Formula  Symmetry  Case  Functional  Remark  Result
ScNiGa2  Cmcm  (001) surface, 12.8 Å film  DFT-r2SCAN  -  γ_surf 1.86 J/m2
orthorhombic HfTe4Ti (110)  #74  8.3 Å film  DFT-HSE06  doubtful  calculated direct band gap 0.328 eV
triclinic As5B4Ga2In2P3  #1  -  r2SCANh  doubtful: it includes the strain energy of another functional's geometry  ΔH_mix relative to InGaB2As4 (Cm) and InGaB2P4 (Cm) -2.162 meV per atom
monoclinic CuRuZn2  #12  V_Ru^{0}, 36-atom cell  r2SCAN+rVV10  -  density of states N(E) averaged over approximately E_F ± 0.4 eV 0.468 states/eV per atom
monoclinic B2Ba2MnO6 (010)  #12  8.0 Å film  PET-OMat-S (machine-learned potential)  not the ground state  γ_surf 0.73 J/m2
CaZn3Ga  I4mm  Hg substituting for Ga, 1 in 5  r2SCAN+D3(BJ)-ATM+SOC  doubtful: it includes the strain energy of another functional's geometry  ΔE_sub 0.18 eV
Hf3Co3Ga  Cmcm  neutral Hf-on-Ga antisite, 42-atom cell  HISS  -  density of states N(E) averaged over approximately E_F ± 0.4 eV 0.482 states/eV per atom
monoclinic FePd2Pt2  #8  -  MACE-MPA-0 (machine-learned potential)  -  speed of sound (shear waves, polycrystal) 2.215 km/s; Debye temperature from elastic constants 300.6 K